With DFT-r2SCAN, we obtain for BaEuAg2S2F2 (space group P4mm) a magnetization of 0.51 T and a spin polarization P at the Fermi energy of 87 %.

With DFT-r2SCAN, we obtain for Ba4GaSn (space group P-1) a magnetization of 0.040 T and a spin polarization P at the Fermi energy of 46 %.

Calculations on ScFeRbF₆ (space group C2) with r2SCAN+U yield a magnetization of 0.29 T.

With DFT-r2SCAN, we obtain for Y8RuAu2 (space group C2/m) a magnetization of 0.024 T and a spin polarization P at the Fermi energy of 19 %.

Calculations on Bi₄MgP₈O₂₈ (space group P1) with DFT-r2SCAN yield a magnetization of 0.023 T and a spin polarization P at the Fermi energy of -10 %.

Calculations on AlCrGe (space group F222) with DFT-r2SCAN yield a magnetization of 0.14 T and a spin polarization P at the Fermi energy of 34 %. When AlCrGe (TiSi2 type, orthorhombic, Fddd) is measured, the saturation moment per atom is 0.138 μB (5 K, Arrott plot).

With r2SCAN+U, we obtain for ScMnKF₆ (space group P-31c) a magnetization of 0.39 T.

Calculations on IrFeTi₂ (space group Fm-3m) with DFT-r2SCAN yield a magnetization of 0.18 T and a spin polarization P at the Fermi energy of 52 %.

Calculations on UK₂CsF₆ (space group R3) with r2SCAN+U yield a magnetization of 0.16 T.

With DFT-r2SCAN, we obtain for CaTi4S8 (space group C2/m) a magnetization of 0.004 T and a spin polarization P at the Fermi energy of -1 %.

Calculations on Co₆Hf₃Si₂ (space group Im-3m) with DFT-r2SCAN yield a magnetization of 0.35 T and a spin polarization P at the Fermi energy of -37 %.

With r2SCAN+U, we obtain for Pd₂CoK₂O₆ (space group C2/m) a magnetization of 0.23 T.

Calculations on MnRhAs (space group Pnma) with DFT-r2SCAN yield a magnetization of 0.97 T and a spin polarization P at the Fermi energy of -12 %.

Calculations on Sr2RhHfO6 (space group Fm-3m) with DFT-r2SCAN yield a magnetization of 0.090 T and a spin polarization P at the Fermi energy of -100 %.

With DFT-r2SCAN, we obtain for La5ScMg4 (space group P4/mmm) a magnetization of 0.005 T and a spin polarization P at the Fermi energy of 14 %.

With r2SCAN+U, we obtain for Cr₃Zn₂O₈ (space group P-1) a magnetization of 0.51 T.

With DFT-r2SCAN, we obtain for Ga₂FeBa₄S₆F₄ (space group Pnma) a magnetization of 0.13 T.

With DFT-r2SCAN, we obtain for Rh2Sn (space group Pnma) a magnetization of 0.080 T and a spin polarization P at the Fermi energy of 25 %.

Calculations on Fr2RbVF6 (space group R-3m) with r2SCAN+U yield a magnetization of 0.12 T.

Calculations on C₁₂H₂₂Cl₂CoN₂O₁₂ (space group P-1) with r2SCAN+U+rVV10 yield a magnetization of 0.071 T.

Calculations on Cr₃O₁₃P₃ (space group P2₁/m) with r2SCAN+U yield a magnetization of 0.35 T and a spin polarization P at the Fermi energy of 100 %.

Calculations on CuFe₃P₄O₁₆ (space group Pm) with r2SCAN+U yield a magnetization of 0.13 T.

With r2SCAN+rVV10, we obtain for Bi₃La₁₀Sb₃ (space group P-62m) a magnetization of 0.069 T and a spin polarization P at the Fermi energy of 2 %.

Calculations on PtAgF₆ (space group P-1) with DFT-r2SCAN yield a magnetization of 0.11 T.

Calculations on Al₄Fe₃ (space group I4/mmm) with DFT-r2SCAN yield a magnetization of 0.55 T and a spin polarization P at the Fermi energy of 14 %.

Calculations on Rb3Sr3IrO8 (space group R-3m) with DFT-r2SCAN yield a magnetization of 0.080 T and a spin polarization P at the Fermi energy of 100 %.

With r2SCAN+U+rVV10, we obtain for TiCaNaCl₆ (space group C2/c) a magnetization of 0.052 T.

With DFT-r2SCAN, we obtain for FeMn₅Ti₂B₂ (space group P4/mbm) a magnetization of 1.33 T and a spin polarization P at the Fermi energy of -29 %.

Calculations on In₅Ba₆ (space group Immm) with DFT-r2SCAN yield a magnetization of 0.026 T and a spin polarization P at the Fermi energy of -82 %.

Calculations on NiCuAg₂O₄ (space group P2/m) with r2SCAN+U yield a magnetization of 0.12 T and a spin polarization P at the Fermi energy of -72 %.

With DFT-r2SCAN, we obtain for Fe₈Ta₃Sc (space group R3m) a magnetization of 1.09 T and a spin polarization P at the Fermi energy of 27 %.

With DFT-r2SCAN, we obtain for Eu3Ge5 (space group Cmcm) a magnetization of 0.43 T and a spin polarization P at the Fermi energy of 8 %.